DFT results

## Al2CrGa (I4/mmm)
PBEsol+DMFT results
largest persistent d-electron local moment in the paramagnet: 1.651 Bohr magnetons
max. instantaneous d moment: 2.475 Bohr magnetons

## WRu3Al2, (110) film, about 8 Å thick ({110} on the underlying cubic axes), with Ga for the outermost Al
LDA results
vacuum work function: 5.1 eV